First-principles data

1. B4 ZnO, magnesium–vacancy complex (Mg_{Zn}–V_{Zn}), charge +1, spin 3/2, about Cs symmetry, nucleus: Zn with 4 O at 1.94 to 2.01 Å, 2.01 Å from the atom with the most spin, mean of 2 alike: HSE quadrupole coupling eQVzz/h of ⁶⁷Zn 17.7 MHz, field-gradient asymmetry η 0.24, net spin on the atom (in its Voronoi cell) 0.009 electrons, net s spin on the atom (in its PAW sphere) -0.005 electrons, net p spin on the atom (in its PAW sphere) -0.005 electrons, net d spin on the atom (in its PAW sphere) 0.019 electrons